Simulation summary

Calculations on the InAs(110) (F-43m)/Tm2O3(110) (Ia-3) interface with r²SCAN+rVV10 yield a work of separation per unit area of 0.645 J/m², a shortest interfacial contact distance of 2.16 Å and an interfacial dipole energy of 1.48 eV.
With r²SCAN+rVV10, we obtain for the CdSe(11-20) (P63mc)/TaON(100) (P21/c) interface a work of separation per unit area of 0.815 J/m², a shortest interfacial contact distance of 2.25 Å and an interfacial dipole energy of -0.426 eV.
With r²SCAN+rVV10, we obtain for the AlSb(110) (F-43m)/MgS(100) (Fm-3m) interface, coincidence cell 2 a work of separation per unit area of 0.268 J/m², a shortest interfacial contact distance of 2.39 Å and an interfacial dipole energy of 1.37 eV.
Calculations on the BaTiO3(100) (Amm2)/PdS2(001) (Pbca) interface with r²SCAN+rVV10 yield a work of separation per unit area of 0.698 J/m² and a shortest interfacial contact distance of 2.74 Å.
With r²SCAN+rVV10, we obtain for the In(001) (I4/mmm)/Hf3Ge2(100) (P4/mbm) interface a work of separation per unit area of 2.28 J/m², a shortest interfacial contact distance of 2.79 Å and a ΔΦ (In relative to Hf3Ge2) of 0.494 eV.
With r²SCAN+rVV10, we obtain for the OsAs2(101) (Pnnm)/TiO2(110) (P42/mnm) interface a work of separation per unit area of 0.969 J/m², a shortest interfacial contact distance of 1.88 Å and an interfacial dipole energy of 0.0180 eV.
With r²SCAN+rVV10, we obtain for the YH2(111) (Fm-3m)/YPo(100) (Fm-3m) interface, coincidence cell 2 a work of separation per unit area of 0.659 J/m², a shortest interfacial contact distance of 2.27 Å and a ΔΦ (YH2 relative to YPo) of -0.320 eV.
With r²SCAN+rVV10, we obtain for Fm-3m CaF2(110) on F-43m HoAuSn(110) a work of separation per unit area of 0.984 J/m², a shortest interfacial contact distance of 2.15 Å and an interfacial dipole energy of -1.77 eV.
With r²SCAN+rVV10, we obtain for the ZrSiS(001) (P4/nmm)/Au(111) (Fm-3m) interface a work of separation per unit area of 0.808 J/m², a shortest interfacial contact distance of 2.56 Å and a ΔΦ (ZrSiS relative to Au) of -0.401 eV.
With r²SCAN+rVV10, we obtain for NiAl(110) on TaN-ended Ta2N(10−11) (ε-Fe2N structure) an interface separation energy of 2.63 J/m², an adhesion work (no more than twice the surface energy of the metal) of 2.63 J/m², a Young's contact angle of 71.5 deg and an interfacial distance of 2.01 Å.
With r²SCAN+rVV10, we obtain for P63/mmc MoSe2(0001) on P-3m1 CaMg2Sb2(0001), fit 2 a work of separation per unit area of 0.425 J/m², a shortest interfacial contact distance of 2.77 Å and an interfacial dipole energy of 0.548 eV.
Calculations on the PbS(100) (Fm-3m)/LaSF(001) (P4/nmm) interface, coincidence cell 2 with r²SCAN+rVV10 yield a work of separation per unit area of 0.400 J/m², a shortest interfacial contact distance of 3.29 Å and an interfacial dipole energy of -0.727 eV.
With r²SCAN+rVV10, we obtain for Fm-3m Al(111) on Immm Nb3B4(001), fit 2 a work of separation per unit area of 3.60 J/m², a shortest interfacial contact distance of 2.44 Å and a ΔΦ (Al relative to Nb3B4) of 0.0446 eV.
With r²SCAN+rVV10, we obtain for the Lu(10-10) (P63/mmc)/WC(11-20) (P-6m2) interface, coincidence cell 4 a work of separation per unit area of 3.92 J/m², a shortest interfacial contact distance of 2.15 Å and a ΔΦ (Lu relative to WC) of -1.12 eV.
Calculations on the Cd(0001) (P63/mmc)/HfSe3(001) (P21/m) interface with r²SCAN+rVV10 (remark: this method failed a lab check: work of separation) yield a work of separation per unit area of 0.708 J/m².
Calculations on the SrBi2O4(100) (C2/m)/NdAlO3(11-20) (R-3c) interface with r²SCAN+rVV10 yield a work of separation per unit area of 0.457 J/m², a shortest interfacial contact distance of 2.49 Å and an interfacial dipole energy of -0.998 eV.
Calculations on the Ru5Si3(010) (Pbam)/Cu(100) (Fm-3m) interface with r²SCAN+rVV10 yield a work of separation per unit area of 3.50 J/m², a shortest interfacial contact distance of 2.35 Å and a ΔΦ (Ru5Si3 relative to Cu) of -0.0797 eV.
With r²SCAN+rVV10, we obtain for the LiZnN(110) (F-43m)/Ga2O3(01-12) (R-3c) interface a work of separation per unit area of 2.16 J/m², a shortest interfacial contact distance of 1.84 Å and an interfacial dipole energy of -1.23 eV.
Calculations on the Sn(101) (I41/amd)/Bi(01-12) (R-3m) interface, coincidence cell 4 with r²SCAN+rVV10 yield a work of separation per unit area of 0.710 J/m², a shortest interfacial contact distance of 3.04 Å and a ΔΦ (Sn relative to Bi) of 0.373 eV.
With r²SCAN+rVV10, we obtain for P4/mmm NbIr(101) on R3m NiS(11-20), fit 2 a work of separation per unit area of 3.13 J/m², a shortest interfacial contact distance of 2.39 Å and a ΔΦ (NbIr relative to NiS) of -1.39 eV.
Calculations on Fm-3m CsH(100) on Fd-3m Ge(100) with r²SCAN+rVV10 yield a work of separation per unit area of 0.624 J/m², a shortest interfacial contact distance of 1.58 Å and an interfacial dipole energy of -1.58 eV.
Calculations on Fm-3m LaSb(100) on R-3 BaSnF6(10-10) with r²SCAN+rVV10 (remark: this method failed a lab check: work of separation) yield a work of separation per unit area of 0.625 J/m².
Calculations on Sn(100)/SnO2(100) with r²SCAN+rVV10 (remark: this method failed a lab check: a work of adhesion's change between two substrates) yield an interface separation energy of 0.790 J/m², an adhesion work (no more than twice the surface energy of the metal) of 0.786 J/m² and a Young's contact angle of 71.1 deg.
Calculations on the Ca2Ge(100) (Pnma)/SnO2(101) (P42/mnm) interface, coincidence cell 2 with r²SCAN+rVV10 yield a work of separation per unit area of 2.48 J/m², a shortest interfacial contact distance of 2.22 Å and an interfacial dipole energy of -2.38 eV.
Calculations on the PrH2(111) (Fm-3m)/Ga7Te10(01-12) (R32) interface with r²SCAN+rVV10 (remark: this method failed a lab check: work of separation) yield a work of separation per unit area of 1.28 J/m².
Calculations on the BeO(11-20) (P63mc)/Si2N2O(010) (Cmc21) interface with r²SCAN+rVV10 yield a work of separation per unit area of 2.67 J/m², a shortest interfacial contact distance of 1.65 Å and an interfacial dipole energy of -1.14 eV.
With r²SCAN+rVV10, we obtain for the Mg2NF(001) (I41/amd)/GaAs(100) (F-43m) interface, coincidence cell 2 a work of separation per unit area of 1.23 J/m², a shortest interfacial contact distance of 1.98 Å and an interfacial dipole energy of -2.46 eV.
Calculations on the MoSi2(001) (I4/mmm)/Ca3SiO(001) (Pnma) interface with r²SCAN+rVV10 (remark: this method failed a lab check: work of separation) yield a work of separation per unit area of 1.39 J/m².
With r²SCAN+rVV10, we obtain for the InS(010) (Pnnm)/CaI2(0001) (P-3m1) interface a work of separation per unit area of 0.192 J/m², a shortest interfacial contact distance of 3.78 Å and an interfacial dipole energy of 0.295 eV.
Calculations on the Sn(110) (I41/amd)/Y3Ge4(001) (Cmcm) interface, coincidence cell 2 with r²SCAN+rVV10 yield a work of separation per unit area of 1.52 J/m², a shortest interfacial contact distance of 2.64 Å and a ΔΦ (Sn relative to Y3Ge4) of 1.52 eV.
Calculations on Fm-3m ZrN(100) on Fm-3m CoSi2(111) with r²SCAN+rVV10 yield a work of separation per unit area of 2.44 J/m², a shortest interfacial contact distance of 1.95 Å and a ΔΦ (ZrN relative to CoSi2) of -3.00 eV.
With r²SCAN+rVV10, we obtain for the BaZrO3(100) (Pm-3m)/ThOSe(001) (P4/nmm) interface a work of separation per unit area of 0.614 J/m², a shortest interfacial contact distance of 2.99 Å and an interfacial dipole energy of 0.399 eV.